| Compound | Space group | Case | Method | Remark | Result |
|---|---|---|---|---|---|
| hydroxylated monoclinic ZrO2(-111), with 4.5 bridging OH per nm² | - | O atom (bonded to Mo; accepting an H bond from O) of intact adsorbed MoO2Cl2, coverage 0.75 per nm² | PBEsol ΔSCF on r2SCAN+rVV10 geometries | not checked against measurements; a bond of the surface opens | O 1s core-level shift (CLS) from the line of O bound to Mo in gas-phase MoO2Cl2 -2.78 eV |
| α-cristobalite SiO2(101) with 4.9 single silanols per nm² | - | etch step (*O)TiF3 + HF(g) + H2O(g) → *OH + H2O(g) + TiF4(g) (HF breaking the last Ti-O back bond, with H2O as the proton's relay; once the site has reacted with 2 HF; Ti in place of the reacting Si atom; the site also has a dative bond to *OH), 1.63 nm² cell | RPBE//r2SCAN+rVV10 | r2SCAN+rVV10 missed its lab check on barriers; a higher saddle may lie on the way; the saddle covers only a later part of the step | activation barrier (from an intermediate) 0.25 eV; TS energy relative to isolated reactants -0.02 eV; ΔE_overall (maximum of later-state minus earlier-state energy, incl. desorption) 1.07 eV |
| zinc-blende ZnS(110), with one H2S for each top Zn, a third of them split into SH and H | - | Cl atom (in Cl3Hf; bonded to Hf; one of 3 alike) of the adsorbed product of the step S-H* + HfCl4 → S-HfCl3* + HCl, coverage 0.82 per nm² | HSE06 ΔSCF on r2SCAN+rVV10 geometries | its lab check passed, but had no case like this; the surface is metastable, as it has a lower form; the product may have lower forms | Cl 2p3/2 core ionization energy (relative to the vacuum level of the surface with no adsorbate, calibrated using one experimental peak) 203.39 eV |
| the gas-phase reaction CuCp(NH3) → CuCp + NH3 | - | - | a collision-limit estimate on PBE0-D3(BJ) | not checked against measurements | upper-bound log10 k(p→∞) at 200 °C, with k in s⁻¹ -0.3; upper-bound log10 k(p→∞) at 300 °C, with k in s⁻¹ 2.5; upper-bound log10 k(p→∞) at 400 °C, with k in s⁻¹ 4.5 |
| gaseous In(acac)⁻ | - | doublet, anion of: (acetylacetonato)indium | ωB97X-D3(BJ) | the ion is at best metastable | zero-point energy correction 2.965 eV |
| amorphous Al2O3 with 7.2 OH per nm² | - | butanal adsorbed, 1.11 nm² cell | HSE06-D3(BJ)//r2SCAN+rVV10 | not checked against measurements; includes a surface proton's move; one patch of a glass that a learned potential made; the slab has a lower form | E_ads of the molecule (negative = bound) -1.16 eV |
| Ge–Ge bond scission in GeH2(GeH3)-GeH3 (Ge cluster model) by aqueous HF2⁻ in the presence of NH4⁺ | - | 3 more waters included explicitly, 1 mol dm⁻³ etchant with its components already associated, proceeds directly with no adduct | ωB97M-V/C-PCM//B3LYP-D4 | this method missed its lab check | Gibbs free energy of association of the separated reactants into the reactant complex at 25 °C 43.6 kJ/mol; Gibbs energy of the first intermediate relative to the separated reactants (with the bond broken and a new group on the center, 25 °C) 156.9 kJ/mol; ΔG(IM2) relative to isolated reactants (bond cleaved, new group on central atom, T = 25 °C) 164.6 kJ/mol; ΔGPC relative to isolated reactants (T = 25 °C) 47.4 kJ/mol |
| bcc Mo(110) / about 7 Å of melt-quenched MoO2 / fcc Cu(111) junction | - | the lowest in energy of 3 small samples, listed from the bottom up, matched at 11:14 surface cells, strained by up to 1.7%, each crystal's close-packed rows turned from the last one's by 4° | LDA + Landauer transport | the same calculation in r2SCAN missed its lab check on sharp joins of pure metals; a learned potential made the glass; the film has reacted with the leads; its magnetic state is unsure | spin-up areal resistance 8.87 fΩ m²; specific resistance for spin-down electrons 9.69 fΩ m² |
| pristine Ru(0001) | - | surface Ru atom (bonded to H and 9 Ru, and to Si of the adsorbate; 0.1 Å above the adsorbate-free surface's top heavy atom; one of 3 alike) beside intact adsorbed SiH3, surface concentration Γ = 0.99 nm⁻² | PBEsol ΔSCF on r2SCAN+rVV10 geometries | its lab check passed, but had no case like this; at best metastable, as a reacted form is lower | Fermi-referenced Ru 3d5/2 XPS binding energy calibrated to a single measured peak 279.71 eV; Ru 3d5/2 BE shift from the substrate signal -0.28 eV |
| reaction MoBr4* + Si* → MoBr3* + SiBr* on Mo/Si-terminated tetragonal MoSi2(110) | - | - | rev-vdW-DF2 | - | dTS(Mo-Br), breaking bond 3.72 Å; d(Br–Si) at the transition state for the incipient bond 2.65 Å; imaginary frequency of the transition state (magnitude, rigid slab) 52 cm^-1; q_ads(TS), net Bader charge -0.94 e; zero-point energy contribution to the forward activation barrier -0.02 eV |
| W(OH) adsorbed on the Si-terminated (112) surface of tetragonal WSi2 | - | - | optB88-vdW//rev-vdW-DF2 | the same calculation in rev-vdW-DF2 missed its lab check | energy of formation from W(s), H2O(g) and H2(g) -0.59 eV |
| amorphous In-Ga oxide (In:Ga = 1:1) | - | O atom (bonded to 1 In and 2 Ga; to 3 Ga without the defect; 2.11 Å from the defect) at an O vacancy holding one H (charge +1; as H on metal; the missing O was bonded to 2 In and 1 Ga; nearest metals In at 1.8 Å, In at 2.0 Å, Ga at 2.8 Å, In at 3.6 Å and Ga at 3.7 Å) | LAK on r2SCAN geometries | such values missed their lab check; a learned potential made the glass; includes a lasting rearrangement of the glass | C_Q (e²qQ/h) of ¹⁷O 5.16 MHz |
| N on O's site in amorphous In-Zn oxide (In:Zn = 1:1) | - | at an O site originally bonded to Zn at 1.96 Å, In at 2.02 Å, In at 2.14 Å | HSE06 hybrid DFT | a learned potential made the glass; not checked against measurements, and a related check on crystals missed; one site in one model | ε(+/-) − Ev 1.79 eV |
| gas-phase reaction Ru(C2H5)Cp(CO)2 + Si(OH)(NH2)3 → Ru(OSi(NH2)3)(C2H5)(CO)2 + CpH | - | second reactant: a molecular model of a silanol on nitride; surface modeled: silicon nitride | transition-state theory with Eckart tunneling on PBE0-D3(BJ)//ωB97X-D3(BJ) | not checked against measurements; another of the model's groups binds in the highest saddle, which may lie too low; part of the path wasn't followed, so the barrier may be higher | log10 of the bimolecular rate constant in cm³/(molecule·s) at 100 °C (high-pressure limit) -27.0; log10 of the bimolecular rate constant in cm³/(molecule·s) at 200 °C (high-pressure limit) -25.0; log10 of the bimolecular rate constant in cm³/(molecule·s) at 300 °C (high-pressure limit) -23.7; log10 of the bimolecular rate constant in cm³/(molecule·s) at 400 °C (high-pressure limit) -22.7 |
| unsupported (-111) nanosheet comprising 8 cationic layers of m-Hf0.5Zr0.5O2 (P21/c) | - | alternating Hf/Zr layers, 4 substitution(s) of 2 F for one O per 44 Å² cell on each side | r2SCAN+rVV10 | not checked against measurements | effective coordination number CN_eff for cation plane 7, starting from the termination with the higher vacuum level 6.8; effective coordination number CN_eff for cation plane 8, starting from the termination with the higher vacuum level 6.7 |
| a-InGaZnO (In:Ga:Zn = 2:1:2) | - | Ga atom (bonded to 4 O; to 5 O without the defect; 3.35 Å from the defect) at an O vacancy holding one H (charge -1; as H on metal; the missing O was bonded to 1 In, 1 Ga and 2 Zn; nearest metals Ga at 1.5 Å, In at 1.9 Å, Zn at 2.2 Å, In at 3.0 Å and In at 3.6 Å) | LAK on r2SCAN geometries | such values missed their lab check; a learned potential made the glass; metals trap two of the electrons, and in HSE06 such forms are almost never as stable as charge +1 | ⁷¹Ga NMR quadrupolar coupling parameter C_Q -20.8 MHz |
| atomic O adlayer on N-terminated ε-TaN(10-11) | - | simulation cell of 1.12 nm² in the surface plane | rev-vdW-DF2 | not checked against measurements | average formation energy per adsorbate with respect to O2 gas, 0.9 adsorbates/nm² -4.71 eV; average formation energy per adsorbate with respect to O2 gas, 3.6 adsorbates/nm² -4.65 eV; average formation energy per adsorbate with respect to O2 gas, 5.4 adsorbates/nm² -4.28 eV |
| gas-phase ion-pair formation e⁻ + Si(OH)3(OMe) → Si(OH)2(OMe)⁺ + OH⁻ + e⁻ | - | - | r2SCAN-D4//ωB97X-D3(BJ) | not checked against measurements | thermodynamic threshold (T = 0 K) 10.61 eV |
| gas-phase dissociative ionization e⁻ + Nb(OMe)3 → Nb(OMe)2 + OCH3⁺ (rearranged) + 2 e⁻ | - | - | ωB97M-V//ωB97X-D3(BJ) | not checked against measurements | thermodynamic threshold (T = 0 K) 11.33 eV |
| amorphous In-Ga-Zn oxide (In:Ga:Zn = 3:2:1) | - | In atom (neighbours O at 2.05, 2.10, 2.11, 2.18 and 2.38 Å; nearest metal In at 3.10 Å; 3.86 Å from the defect) at an O vacancy (charge +1; the missing O was bonded to 2 In and 1 Ga; nearest metals In at 1.8 Å, In at 2.1 Å, Ga at 2.3 Å, In at 3.0 Å and Ga at 3.4 Å) | HSE06 on r2SCAN geometries | not checked against measurements; a learned potential made the glass; it may ionize in a larger cell; this method's Ga and In couplings were 30 to 70% too small in two measured radicals; the isotropic part lacks core polarization; this form is never the stable one in HSE06 | isotropic ¹¹⁵In HFCC 63.0 MHz; principal value of A(¹¹⁵In) with the smallest magnitude 62.2 MHz; middle eigenvalue of the In-115 hyperfine matrix (ordered by magnitude) 62.2 MHz; principal ¹¹⁵In hyperfine coupling constant of greatest magnitude 64.6 MHz |
| gas-phase ion-pair formation e⁻ + AlH2(NMe3) → AlH(NMe3)⁺ + H⁻ + e⁻ | - | - | ωB97M-V//ωB97X-D3(BJ) | not checked against measurements | thermodynamic threshold (T = 0 K) 7.89 eV |
| amorphous In-Zn mixed oxide with a molar In-to-Zn ratio of 1:2 | - | O atom (of a hydroxyl; neighbours Zn at 1.94 Å (which has 4 O), In at 2.33 Å (4 O), In at 2.47 Å (7 O); H at 0.976 Å; 0.98 Å from the defect) at interstitial H (charge -1; as a hydroxyl; nearest metals Zn at 2.4 Å, Zn at 2.5 Å, In at 2.6 Å, In at 2.6 Å and In at 2.8 Å) | r2SCAN ΔSCF | a learned potential made the glass; it may ionize in a larger cell; metals trap two of the electrons, and in HSE06 such forms are almost never as stable as charge +1; includes a lasting rearrangement of the glass; without the cell's charged background, about 0.2 eV higher per unit of positive charge | ΔBE(O 1s) relative to the O mean in the defect-free film 0.69 eV |
| gas-phase oxidative addition Rh(C2H4)(acac) + CH3CH2I → Rh(C2H4)(C2H5)(acac)I | - | acac: acetylacetonate | r2SCAN-D4//ωB97X-D3(BJ) | the same calculation in ωB97M-V missed its lab check on activation energies; backside and radical paths weren't searched | enthalpy barrier at 298 K with respect to the free reactants on the singlet potential energy surface -54.5 kJ/mol |
| Si | Fd-3m | interstitial N at the 90° Shockley partial, Burgers vector 1/6⟨112⟩, line along ⟨110⟩, glide plane (111), core structure: glide set, with the single-period reconstruction, one defect per 15.4 Å of line | dielectric-dependent r2SCAN hybrid on r2SCAN geometries | the same calculation in r2SCAN missed its lab check | segregation energy to the dislocation for charge state 0, sign chosen so that positive means attraction 2.30 eV |
| aqueous deprotonation with ligand loss [Zn(OH)(H2O)5]⁺ → [Zn(OH)2(H2O)3] + H2O + H⁺ | - | - | r2SCAN-D4/SMD//B3LYP-D4 with 12 explicit outer waters | the same calculation in ωB97M-V/SMD missed its lab check; the method's mean absolute error on like measurements is 2.6 log units | acid dissociation exponent at 25 °C 7.3 |
| H-covered Ge(111) with one H adsorbed on each first-layer Ge atom | - | recoil ejection of GeH from the surface, entire GeH fragment knocked perpendicularly away from the surface, initially held by 3 Ge–Ge bonds with its Ge atom 1.55 Å lower than the highest atom, lateral cell area 1.25 nm², 0 K | PBEsol on r2SCAN geometries | the same calculation in r2SCAN missed its lab check on differences between elements' cohesive energies | neutral GeH removal energy at frozen geometry 5.56 eV |
| ligand redistribution MoO2Br2(g) + BCl3(g) → MoO2BrCl(g) + BBrCl2(g) | - | - | transition-state theory with Eckart tunneling on PW6B95-D3(BJ)//ωB97X-D3(BJ) | not checked against measurements | log10 of the bimolecular rate constant in cm³/(molecule·s) at 100 °C (high-pressure limit) -22.2; log10 of the bimolecular rate constant in cm³/(molecule·s) at 200 °C (high-pressure limit) -20.7; log10 of the bimolecular rate constant in cm³/(molecule·s) at 300 °C (high-pressure limit) -19.6; log10 of the bimolecular rate constant in cm³/(molecule·s) at 400 °C (high-pressure limit) -18.9 |
| gaseous SiBrI3 | - | N2 bath gas at 100 Pa, reactant at 10 Pa | unimolecular rate theory on ωB97M-V//PBE0-D3(BJ) | this method missed its lab check on main-group rates | lg(k_upper / s⁻¹) at 100 °C, one-step unimolecular decomposition, sum over channels -20.9; lg(k_upper / s⁻¹) at 200 °C, one-step unimolecular decomposition, sum over channels -13.5; lg(k_upper / s⁻¹) at 300 °C, one-step unimolecular decomposition, sum over channels -8.9; lg(k_upper / s⁻¹) at 400 °C, one-step unimolecular decomposition, sum over channels -5.7; T(k_tot,upper = 0.01 s⁻¹) for one-step unimolecular decomposition 585 °C |
| clean (-111) facet of m-HfO2 | - | gain peak (mostly the symmetric C-H stretch of CH3 bonded to N) in the infrared difference spectrum (after less before, reacting groups only, field normal to the surface, 20 cm-1 line width) of the step SiMe3(NMe2) → SiMe3* + NMe2*, lateral cell size 1.3 nm² | r2SCAN+rVV10 | such values missed their lab check in r2SCAN+rVV10; the product may have lower forms | harmonic wavenumber 2942 cm^-1 |
| borophosphosilicate glass (Si28B6P4O75, B:P:Si = 3:2:14) | - | reaction P-O + NH3 → P-NH2 + H-O of one molecule with one P-O bond, at one 1.58 Å bond picked as typical, with the attacked P bonded to 4 O, and the leaving O to 1 B and 1 P at an angle of 140° to the bond, before the molecule comes | r2SCAN+rVV10 | the glass is a bond-switching model | attacked-P Bader charge 3.77 e; net atomic charge of the leaving O from Bader analysis -1.59 e |
| one Ta atom on suspended single-layer 1H-WSe2 with a vacancy cluster of one W plus three nearest-neighbour Se atoms, cut from the top face | - | - | RPBE on r2SCAN+rVV10 geometries | not checked against measurements; leaving the opening costs more; this method shows no barrier at that structure | activation energy for passing through the sheet from above, starting from the landing site -0.04 eV |
| beta-Ga2O3 | - | defect pair of an Al-for-Ga substitution and the Ga vacancy (Al_Ga–V_Ga), charge -1, spin 1, on the Ga site with 4 O at a mean 1.84 Å and the Ga site with 4 O at a mean 1.84 Å, about C2h symmetry, nucleus: Ga with 6 O at 1.92 to 2.11 Å, 3.46 Å from the atom with the most spin, mean of 2 alike | DD-PBE0 on HSE06 geometries | - | ⁶⁹Ga nuclear quadrupole coupling eQV_zz/h 13.2 MHz; integrated spin magnetization in the atom's Voronoi volume -0.001 electrons |